(010) surface of ferroelectric orthorhombic HfO$_{2}$ (Pca2_1), polar axis c, with water at a chemical potential of -1.5 eV from a free molecule's energy at 0 K, lowest termination found by r2SCAN+rVV10 (remark: not checked against measurements) => water coverage 7.6 H2O per nm²